Computed values

| Crystal | Case | Method | Remark | Result |
|---|---|---|---|---|
| fluorinated α-Al$_2$O$_3$(0001), θ(F) = 10.2 nm⁻² | reaction Al(OiPr)* + 2 F* → Al vacancy + AlF2(OiPr)(g) at a top Al atom (originally bonded to 3 F and 3 O), reconstructed surface, 1.37 nm² cell | RPBE//r²SCAN+rVV10 | not checked against measurements; the surface has many rebuilt forms, and lower ones may exist | ΔE$_{des}$ of the etch product 3.48 eV |
| amorphous InGaZnO4 of low density (4.75 g/cm³) | Ga atom (bonded to 4 O; 3.93 Å from the defect) at an O vacancy (charge 0; the missing O was bonded to 2 In and 1 Ga; nearest metals Ga at 1.4 Å, In at 2.0 Å, In at 2.0 Å, Ga at 3.1 Å and Zn at 3.1 Å) | LAK on r²SCAN geometries | such values missed their lab check; a learned potential made the glass | C_Q (e²qQ/h) of ⁷¹Ga 12.8 MHz |
| gas-phase reaction of IrH(PF$_3$)$_3$ with HI giving the oxidative-addition product IrH$_2$I(PF$_3$)$_3$ | - | ωB97M-V//ωB97X-D3(BJ) | this method missed its lab check on transition metals' reaction enthalpies | heat of reaction ΔH at 298 K -169.5 kJ/mol; ΔG of reaction at 100 °C and 1 bar -105.9 kJ/mol; ΔG of reaction at 200 °C and 1 bar -88.1 kJ/mol; ΔG of reaction at 300 °C and 1 bar -70.3 kJ/mol; ΔG of reaction at 400 °C and 1 bar -52.5 kJ/mol |
| amorphous Ga-Zn-O with Ga:Zn = 5:1 | O atom (bonded to 2 Ga and 2 Zn; to 2 Ga and 1 Zn without the defect; 2.83 Å from the defect) at an O vacancy holding one H (charge -1; as H on metal; the missing O was bonded to 3 Ga; nearest metals Ga at 1.8 Å, Ga at 1.8 Å, Ga at 2.5 Å, Ga at 3.4 Å and Ga at 3.7 Å) | HSE06 on r²SCAN geometries | such values missed their lab check; a learned potential made the glass; metals trap two of the electrons; the sign means little, as η is near 1 | C_Q(¹⁷O) -3.26 MHz |
| a Si dangling bond (backed by two N and one O) with P in place of the Si near the interface of Si2N2O on Si(001) | 3.4 Å into the amorphous Si2N2O from interface 2 | HSE06 | one site in one model | total spin magnetisation in charge state -1 1 μ_B; P–N bond length, the shortest bond of the P atom, in charge state -1 1.711 Å; IAO atomic charge of P for the defect in charge state -1 0.68 e; largest Hirshfeld-projected spin on any one atom, an P atom, charge state -1 0.59 μ_B |
| alpha-GaN | F interstitial defect paired with Fe incorporated on the Ga sublattice, total magnetization (μB): 3 for q = +1, 4 for q = 0, metastable minimum for q = 0 | r²SCAN | the same atoms are lower as another defect; may be a broken-symmetry spin state; the pair isn't bound at some charges; from an extrapolated curve; such values missed their lab check | lattice relaxation energy in charge state +1, starting from the relaxed structure of charge state 0 0.54 eV; Huang-Rhys parameter for charge state +1, from the relaxed geometry of charge state 0 21 |
| amorphous Ga-Zn-O with Ga:Zn = 1:5 | O atom (bonded to 3 Zn; 2.36 Å from the defect) at interstitial H (charge -1; as a hydroxyl; nearest metals Ga at 2.4 Å, Zn at 2.6 Å, Zn at 2.7 Å, Zn at 2.8 Å and Zn at 2.8 Å) | r²SCAN | not checked against measurements; a learned potential made the glass; metals trap two of the electrons, and in HSE06 such forms are almost never as stable as charge +1; includes a lasting rearrangement of the glass; without the cell's charged background, about 0.2 eV higher per unit of positive charge; with the core hole its sign may differ | initial-state O 1s binding energy relative to the average for oxygen in the defect-free film -0.38 eV; initial-state chemical shift of the O 1s XPS binding energy from the same atom's defect-free value 0.13 eV |
| initially bare Ag(100), after adsorbing 24.1 F per nm² | reaction 1/2 F2(g) → F(surface), 1.33 nm² cell | rev-vdW-DF2//r²SCAN+rVV10 | r2SCAN+rVV10 missed its lab check; a rebuilt layer, which a real surface needn't reach | cumulative average reaction energy up to this coverage, starting from zero -2.25 eV; mean reaction energy between 18.1 nm⁻² and this coverage -2.13 eV |